First-principles data

Within LAK on r²SCAN geometries, an O atom (bonded to 1 Ga and 2 Zn; 3.24 Å from the defect) at an O vacancy holding one H (charge +1; as H on metal; the missing O was bonded to 2 In and 2 Zn; nearest metals Zn at 1.9 Å, In at 2.1 Å, In at 2.5 Å, Zn at 3.0 Å and Ga at 3.4 Å) in amorphous In-Ga-Zn oxide (In:Ga:Zn = 1:1:2) (remark: such values missed their lab check; a learned potential made the glass) is found to have a C_Q(¹⁷O) of 3.16 MHz.
Within LAK on r²SCAN geometries, an O atom (neighbours Ga at 1.78 Å (which has 4 O), Zn at 1.89 Å (4 O), Zn at 1.96 Å (6 O); 3.32 Å from the defect) at an O vacancy (charge +2; the missing O was bonded to 1 Ga and 2 Zn; nearest metals Ga at 2.0 Å, Ga at 3.0 Å, Zn at 3.0 Å, Zn at 3.0 Å and Ga at 3.1 Å) in amorphous InGaZnO4 (cooled at 270 K/ps) (remark: such values missed their lab check; a learned potential made the glass; includes a lasting rearrangement of the glass) is found to have a C_Q(¹⁷O) of 5.25 MHz and a η (EFG) of 0.25.
Within HSE06 on r²SCAN geometries, an O atom (bonded to 2 In and 1 Zn; 3.07 Å from the defect) at an O vacancy (charge 0; the missing O was bonded to 1 In and 3 Zn; nearest metals In at 1.7 Å, Zn at 2.0 Å, Zn at 2.3 Å, Zn at 2.5 Å and Zn at 3.4 Å) in amorphous In-Ga-Zn-O (In:Ga:Zn = 3:1:2) (remark: such values missed their lab check; a learned potential made the glass; it may ionize in a larger cell) is found to have a C_Q(¹⁷O) of 5.53 MHz.
Within LAK on r²SCAN geometries, an O atom (neighbours Ga at 1.86 Å (which has 4 O), Ga at 1.90 Å (4 O), In at 2.26 Å (6 O); 2.5 Å from the defect) at interstitial H (charge -1; as H on metal; nearest metals Ga at 1.7 Å, Ga at 1.7 Å, Ga at 2.8 Å, Ga at 3.1 Å and Zn at 3.3 Å) in amorphous In-Ga-Zn oxide (In:Ga:Zn = 2:1:1) (remark: such values missed their lab check; a learned potential made the glass; usually not the lowest form at this charge) is found to have a C_Q(¹⁷O) of 4.40 MHz and a η (EFG) of 0.32.
Within LAK on r²SCAN geometries, an O atom (bonded to 1 In, 1 Ga and 1 Zn; 3.08 Å from the defect) at an O vacancy (charge 0; the missing O was bonded to 1 In, 1 Ga and 2 Zn; nearest metals Ga at 1.6 Å, In at 1.7 Å, Zn at 2.4 Å, Zn at 2.5 Å and Zn at 3.5 Å) in amorphous In-Ga-Zn oxide (In:Ga:Zn = 4:1:1) (remark: such values missed their lab check; a learned potential made the glass) is found to have a C_Q(¹⁷O) of -3.44 MHz.
Within HSE06 on r²SCAN geometries, an O atom (bonded to 1 In and 3 Zn; 3.84 Å from the defect) at interstitial H (charge +1; as a hydroxyl; nearest metals Ga at 2.4 Å, In at 2.6 Å, In at 2.6 Å, Zn at 2.7 Å and Zn at 2.9 Å) in amorphous In-Ga-Zn-O (In:Ga:Zn = 1:3:6) (remark: such values missed their lab check; a learned potential made the glass) is found to have a C_Q(¹⁷O) of 1.54 MHz.
Within LAK on r²SCAN geometries, an O atom (bonded to 1 In and 3 Zn; 3.13 Å from the defect) at an O vacancy holding two H (charge +2; as one H on metal and a hydroxyl; the missing O was bonded to 1 In, 1 Ga and 2 Zn; nearest metals Zn at 1.8 Å, Zn at 2.0 Å, Ga at 2.2 Å, In at 2.9 Å and Zn at 3.3 Å) in amorphous In-Ga-Zn-O (In:Ga:Zn = 2:1:2) (remark: such values missed their lab check; a learned potential made the glass) is found to have a C_Q(¹⁷O) of -1.22 MHz.
Within HSE06 on r²SCAN geometries, an O atom (bonded to 4 In at 2.08 to 2.29 Å) in amorphous In-Ga-O with In:Ga = 3:1 (defect-free, melt-quenched sample 1) (remark: such values missed their lab check; a learned potential made the glass) is found to have a C_Q(¹⁷O) of 2.26 MHz.
An O atom (neighbours Ga at 1.79 Å (which has 4 O), In at 2.08 Å (5 O), In at 2.31 Å (6 O); 2.77 Å from the defect) at an O vacancy holding one H (charge -1; as H on metal; the missing O was bonded to 1 In and 2 Ga; nearest metals Ga at 1.9 Å, In at 2.5 Å, Ga at 2.7 Å, In at 3.0 Å and In at 3.6 Å) in amorphous In-Ga-Zn-O (In:Ga:Zn = 1:2:1) was studied in DFT (r2SCAN) (remark: such values missed their lab check; a learned potential made the glass; metals trap two of the electrons, and in HSE06 such forms are almost never as stable as charge +1; includes a lasting rearrangement of the glass; the sign means little, as η is near 1), where its C_Q(¹⁷O) equals 4.85 MHz and its η (EFG) equals 0.97.
Within DFT (r2SCAN), an O atom (bonded to 1 In, 1 Ga and 2 Zn; 2.61 Å from the defect) at an O vacancy holding two H (charge 0; as two H on metals; the missing O was bonded to 3 In and 1 Ga; nearest metals Ga at 1.9 Å, In at 2.3 Å, In at 2.3 Å, In at 2.4 Å and In at 3.5 Å) in amorphous In-Ga-Zn oxide (In:Ga:Zn = 5:1:3) (remark: such values missed their lab check; a learned potential made the glass) is found to have a C_Q(¹⁷O) of 3.30 MHz and a η (EFG) of 0.68.
Within LAK on r²SCAN geometries, an O atom (bonded to 3 Ga; 2.62 Å from the defect) at an O vacancy holding one H (charge +1; as H on metal; the missing O was bonded to 3 Ga; nearest metals Ga at 1.8 Å, Ga at 1.8 Å, Ga at 2.6 Å, Ga at 3.1 Å and Ga at 3.4 Å) in glassy Ga$_2$O$_3$ (remark: such values missed their lab check; a learned potential made the glass) is found to have a C_Q(¹⁷O) of 6.21 MHz.
An O atom (bonded to 1 In and 3 Zn at 1.95 to 2.48 Å) in amorphous In-Zn-O with In:Zn = 1:1 (defect-free, melt-quenched sample 4) was studied in DFT (r2SCAN) (remark: such values missed their lab check; a learned potential made the glass; the sign means little, as η is near 1), where its C_Q(¹⁷O) equals 4.19 MHz and its η (EFG) equals 0.97.
Within HSE06 on r²SCAN geometries, an O atom (bonded to 3 In and 1 Ga at 1.88 to 2.23 Å) in amorphous In-Ga-Zn-O (In:Ga:Zn = 10:1:1) (defect-free, melt-quenched sample 4) (remark: such values missed their lab check; a learned potential made the glass) is found to have a C_Q(¹⁷O) of -3.04 MHz.
Within LAK on r²SCAN geometries, an O atom (bonded to 1 Ga and 2 Zn; to 1 Ga and 3 Zn without the defect; 3.01 Å from the defect) at an O vacancy (charge +2; the missing O was bonded to 2 In, 1 Ga and 1 Zn; nearest metals In at 2.4 Å, In at 2.5 Å, Zn at 2.6 Å, Ga at 2.8 Å and Zn at 2.9 Å) in amorphous In-Ga-Zn-O (In:Ga:Zn = 2:1:3) (remark: such values missed their lab check; a learned potential made the glass) is found to have a C_Q(¹⁷O) of 3.57 MHz.
Within LAK on r²SCAN geometries, an O atom (bonded to 2 In and 1 Ga; 3.05 Å from the defect) at an O vacancy (charge 0; the missing O was bonded to 3 In; nearest metals In at 1.3 Å, In at 2.2 Å, In at 3.0 Å, Zn at 3.3 Å and In at 3.3 Å) in amorphous In-Ga-Zn-O (In:Ga:Zn = 5:1:6) (remark: such values missed their lab check; a learned potential made the glass; includes a lasting rearrangement of the glass) is found to have a C_Q(¹⁷O) of 5.54 MHz.
Within HSE06 on r²SCAN geometries, an O atom (bonded to 2 In and 1 Ga at 1.86 to 2.10 Å) in amorphous In-Ga-Zn-O (In:Ga:Zn = 2:2:1) (defect-free, melt-quenched sample 6) (remark: such values missed their lab check; a learned potential made the glass) is found to have a C_Q(¹⁷O) of 5.14 MHz.